Formula & Method & Remark & Result \\
\hline
P63/mmc SrAgP(0001) on Fm-3m Xe(111) & r2SCAN+rVV10 & - & work per unit area to separate the interface into two free surfaces 0.21 J m⁻²; shortest distance across the interface 3.60 Å \\
Rb2S3(110) [Cmc2_1]/CaF2(111) [Fm-3m] junction & r2SCAN+rVV10 with HSE06 band edges & - & hole barrier from Rb2S3 into CaF2 5.29 eV; electron barrier from CaF2 into Rb2S3 -1.81 eV \\
HfTe3(001) [P2_1/m] on a NbN(100) [Fm-3m] substrate & r2SCAN+rVV10 & - & work per unit area to separate the interface into two free surfaces 1.06 J m⁻²; shortest distance across the interface 3.02 Å; work function difference (HfTe3 minus NbN) 1.89 eV \\
film of a-Mg2Ta2O7 on single-layer WS2 & dielectric-dependent PBE0 & a learned potential made the glass; this method failed its lab check & calculated energy gap of the insulator 6.292 eV \\
Sb2Te3(0001) [R-3m] on a Rb2Se(111) [Fm-3m] substrate & r2SCAN+rVV10 & - & work per unit area to separate the interface into two free surfaces 0.21 J m⁻²; shortest distance across the interface 3.56 Å; interfacial dipole energy 1.21 eV \\
NiSb2(110) [Pnnm] on top of Ag2BaSnSe4(100) [I222] & r2SCAN+rVV10 with HSE06 band edges & this method failed a lab check: a barrier's change between two metals on one substrate & electron Schottky barrier 0.74 eV; hole Schottky barrier 0.14 eV \\
Ge/Mg0.6875Hg0.3125S heterostructure, (110) orientation, at the in-plane lattice constant of Ge & HSE06 + SOC & this method failed a lab check: barrier for electrons & electron barrier from Ge into Mg0.6875Hg0.3125S -0.232 eV \\
P21/c ZrO2(11-1) on P2/c ScNbO4(11-1) & r2SCAN+rVV10 & - & work per unit area to separate the interface into two free surfaces 2.06 J m⁻²; shortest distance across the interface 1.88 Å; interfacial dipole energy -0.23 eV \\